Computed values

r²SCAN molecular dynamics predicts that the recoil ejection of SiF from the surface of β-Si3N4(0001) with 6.0 NH2 and 6.0 NH per nm², then modified (NH2 replaced by F: 0.7 per nm²) (21.81 eV center-of-mass recoil of SiF along the outward normal, with its Si atom 2.32 Å below the highest atom and 3 Si-N bonds to the substrate, cell area 1.50 nm², T = 0 K, one trajectory) has a potential energy gain after 5.73 fs of 2.40 eV, a potential energy gain after 11.62 fs of 6.07 eV, a potential energy gain after 18.99 fs of 9.63 eV, a potential energy gain after 27.11 fs of 11.91 eV, a potential energy gain after 37.54 fs of 13.83 eV and a potential energy gain after 47.81 fs of 14.84 eV.
ωB97M-V/SMD//B3LYP-D4 predicts that the transformation of H2O2 plus Si(OH)2(OSiH3)2 into H2O plus Si(OH)(OOH)(OSiH3)2 under aqueous conditions (1 M in pure H2O, no dissociation, no explicit solvent waters) (remark: checked against only a few measurements) has a ΔG_rxn at 25 °C of 25.1 kJ mol⁻¹ and a change in electronic energy on reaction of 10.8 kJ mol⁻¹.
r²SCAN ΔSCF on r²SCAN+rVV10 geometries gives a surface In atom (bonded to 3 As, and to Cl of the adsorbate; 0.5 Å below the adsorbate-free surface's top heavy atom) beside intact adsorbed MoO2Cl2 on bare In0.5Ga0.5As(110) (coverage 0.69 per nm²) (remark: its lab check passed, but had no case like this; the alloy is an ordered stand-in; its calibration, in a metal, may not carry over) an In 3d5/2 binding energy (referenced to the vacuum level of the adsorbate-free surface, calibrated to one measured line) of 449.21 eV.
optB88-vdW//rev-vdW-DF2 gives the dissociation of adsorbed Si3H8 into adsorbed SiH3SiHSiH3 and H on I-covered, Si-terminated tetragonal MoSi2(112) (5.6 I nm⁻²) (A = 1.24 nm²) (remark: the same calculation in rev-vdW-DF2 missed its lab check on clean surfaces' barriers; the barrier may be far too high, as the path may not begin at the reactant's lowest pose; the surface itself rearranges; the layer rearranges into a higher form than its reference, and a lower one may exist; the search may have missed a lower arrangement of the layer) a saddle-point energy with respect to the gaseous reactant of 0.76 eV and a transition-state destabilization relative to the clean surface, both energies referenced to the gas (positive = less stable) of 0.94 eV.
DD-PBE0 on HSE06 geometries predicts that a tantalum-for-hafnium substitution adjacent to a strontium-for-hafnium substitution in monoclinic hafnia (charge 0, spin 1/2, about C1 symmetry, nucleus: Sr with 7 O at 2.32 to 2.47 Å, part of the defect, 2.37 Å from the atom with the most spin) (remark: the sign means little, as η is near 1) has an electric quadrupole coupling constant of strontium-87 of 70.0 MHz.
HSE06 on r²SCAN geometries gives an O atom (bonded to 1 In, 1 Ga and 1 Zn; 2.85 Å from the defect) at interstitial H (charge -1; as a hydroxyl; nearest metals Ga at 2.5 Å, In at 2.7 Å, In at 2.9 Å, In at 2.9 Å and In at 2.9 Å) in amorphous In-Ga-Zn-O (In:Ga:Zn = 10:1:1) (remark: such values missed their lab check; a learned potential made the glass; metals trap two of the electrons, and in HSE06 such forms are almost never as stable as charge +1; the sign means little, as η is near 1) a ¹⁷O quadrupolar coupling constant C_Q of -4.36 MHz.
r2SCAN meta-GGA gives an O atom (bonded to 3 In at 2.07 to 2.19 Å) in amorphous In-Ga-O with In:Ga = 3:1 (no defects, quench #8) (remark: such values missed their lab check; a learned potential made the glass) a ¹⁷O quadrupolar coupling constant C_Q of 4.82 MHz and an asymmetry parameter of the nuclear quadrupole interaction of 0.76.
DD-r²SCAN predicts that an interstitial hydrogen atom adjacent to a vacant germanium site in zinc-blende SiGe (ordered alloy, total magnetic moment 1 μB for q = 0 and 0 μB for q = -1) (remark: the same atoms are lower as another defect; the spin is unsure; a lower electronic state was found; the carrier changes its orbital on the way; from an extrapolated curve; such barriers missed their lab check, and real ones can be far lower) has a ΔE_b for electron capture, q = 0 (classical, from potential energy curves along the configuration coordinate) of 0.07 eV, a Marcus barrier for electron capture in charge state 0 of 0.06 eV and a Marcus barrier for hole capture in charge state -1 of 0.02 eV.
HSE06 hybrid DFT gives a zirconium-for-aluminum substitution adjacent to an oxygen-for-nitrogen substitution in aluminum nitride (charge +1, spin 1/2, about Cs symmetry, nucleus: N with 4 Al at 1.90 to 2.00 Å and 1 Zr at 2.69 Å, 2.69 Å from the atom with the most spin) a p contribution to the site's PAW-sphere spin magnetisation of 0.003 electrons.
r²SCAN+rVV10 predicts that P on Se's site in orthorhombic Sb2Se3 (space group Pnma) (on the 4c site with 3 Sb neighbours at a mean 2.87 Å) has a nearest-neighbour distance d_NN of P (neighbour: Se), charge +1 of 2.31 Å and a Δr(P) from the lattice site, q = +1 of 0.72 Å.
HSE06 + transition-state theory with a kT/h prefactor predicts that V_O defect in the interface region of a-HfO2 on a-SiO2, interface model 2 (5.3 Å into the amorphous SiO2 from interface 1, total charge 0, reaction: Si-Si + H2O → Si-OH + H-Si) (remark: one path at one site in one model; not checked against measurements) has a common logarithm of the forward rate coefficient in s⁻¹, with zero-point correction, at 125 °C of 1.8, a common logarithm of the forward rate coefficient in s⁻¹, with zero-point correction, at 400 °C of 6.5, a common logarithm of the zero-point-corrected back-reaction rate in s⁻¹ at 125 °C of -20.7 and a common logarithm of the zero-point-corrected back-reaction rate in s⁻¹ at 400 °C of -6.7.
DD-PBE0 on HSE06 geometries gives a titanium-for-magnesium substitution adjacent to a scandium-for-magnesium substitution in magnesia (charge +1, spin 1, about C2v symmetry, nucleus: Sc with 6 O at 2.10 to 2.13 Å, part of the defect, 2.88 Å from the atom with the most spin) a local spin population from Voronoi analysis of 0.101 electrons.